Relaxed structures from a DFT study of the aqueous cleavage of the Si-N bond of Si(NH2)2F-NHSiH3 (a cluster model of silicon nitride) by H2PO4⁻; 3 further explicit waters

They can include metastable forms and fragments. Learned potentials proposed many of the starting structures.

An intermediate (1 F, 16 H, 3 N, 7 O, 1 P and 2 Si atoms, charge -1, singlet), relaxed in B3LYP-D4 in a continuum of water:
30
pbc="F F F"
N -1.287 0.022 -1.768
Si -0.245 -0.631 -0.245
N 0.646 -1.427 1.313
F -0.652 -2.202 -0.712
N 1.265 -0.566 -1.17
Si 1.96 -1.778 -2.157
O -0.081 1.052 0.397
P -1.426 1.022 1.292
O -2.459 2.001 0.794
O -1.112 1.115 2.763
O -1.732 -0.469 0.808
O 2.315 2.128 1.067
O -4.108 0.937 -1.054
O 1.512 0.713 3.406
H -2.293 0.162 -1.587
H -0.92 0.92 -2.092
H -3.548 1.39 -0.368
H 1.387 -2.068 1.02
H 1.082 -0.734 1.938
H 2.27 -3.032 -1.411
H 1.094 -2.189 -3.3
H 3.235 -1.259 -2.721
H 2.973 1.639 0.55
H -0.006 -1.965 1.89
H 1.766 0.319 -1.135
H 1.95 1.232 2.7
H -4.369 1.639 -1.668
H 1.443 1.774 0.761
H 0.549 0.877 3.243
H -1.208 -0.624 -2.558
